Simulation summary

| compound | symmetry | system | functional | remark | result |
|---|---|---|---|---|---|
| K2Se3(110) surface | Cmc2_1 | 6.0 Å thick film | WC | doubtful: it includes the strain energy of another functional's geometry | surface energy 0.20 J/m2 |
| AlBa2As(010) surface | Amm2 | 10.2 Å thick film | PBE | - | mean distance to the nearest neighbour 3.008 Å; distance between the film's outermost nuclei 7.935 Å; shortest distance between two atoms 2.607 Å |
| Al2Ga(100) surface | C2/m | 14.1 Å thick film | PBE | doubtful | density of states within about 0.2 eV of the Fermi level 0.365 states/eV per atom |
| GaTlGe2Te2 | R3m | - | LDA | - | bulk modulus 33 GPa |